a-Ge0.8Ta0.2O2.1 in contact with 4H-SiC was studied in dielectric-dependent PBE0 (remark: a learned potential made the glass), where its calculated insulator gap equals 6.744 eV.
a-Hf0.6Si0.4O2 in contact with 4H-SiC was studied in dielectric-dependent PBE0 (remark: a learned potential made the glass), where its calculated insulator gap equals 7.374 eV.
a-Si2Ta2O9 in contact with single-layer MoTe2 was studied in dielectric-dependent PBE0 (remark: a learned potential made the glass; this method failed its lab check), where its calculated insulator gap equals 6.758 eV.
amorphous B0.8Y0.2O1.5 on GaN was studied in dielectric-dependent PBE0 (remark: a learned potential made the glass), where its calculated insulator gap equals 8.433 eV.
a-Sr0.6Si0.4O1.4 in contact with Si was studied in dielectric-dependent PBE0 (remark: a learned potential made the glass; this method failed its lab check), where its calculated insulator gap equals 6.369 eV.
amorphous Lu0.7Y0.3O1.29N0.14 on GaN was studied in dielectric-dependent PBE0 (remark: a learned potential made the glass), where its calculated insulator gap equals 4.308 eV.
Within dielectric-dependent PBE0, a-In2O3 in contact with InP (remark: a learned potential made the glass; this method failed its lab check) is found to have a calculated insulator gap of 2.353 eV.
a-Hf0.7Ta0.3O2.15 in contact with Si3Ge was studied in dielectric-dependent PBE0 (remark: a learned potential made the glass; this method failed its lab check), where its calculated insulator gap equals 5.759 eV.